Simulation summary

tetragonal CrW₃O₁₂ (No. 107), lattice parameters set to W₃MoO₁₂ values
functional: EV93
remark: doubtful
absorption index k at 589 nm: 1.276

tetragonal Sn₃Ir₄FeLa₂ (No. 115), lattice parameters set to La₂FeIr₄Ge₃ values
functional: PET-OMat-S (machine-learned potential)
compression modulus: 219 GPa